Simulation summary

Y6RuSb2 (P-62m)
functional: r2SCAN meta-GGA
density of states within about 0.2 eV of the Fermi level: 0.994 states/eV per atom

LaRhCuZn (R3m)
functional: r²SCAN+SOC
density of states within about 0.2 eV of the Fermi level: 0.478 states/eV per atom
mean Fermi velocity: 4.374 10⁵ m/s

Hf2Zr3Al (Amm2)
functional: rMS-RPBEl
density of states within about 0.4 eV of the Fermi level: 0.883 states/eV per atom
energy of mixing from Hf5Al and Zr5Al in the P-62m structure: 2.239 meV/atom

BaIrZnIn (R3m), cadmium substituting for zinc, 1 of 8 replaced
functional: r2SCAN meta-GGA
density of states within about 0.4 eV of the Fermi level: 0.562 states/eV per atom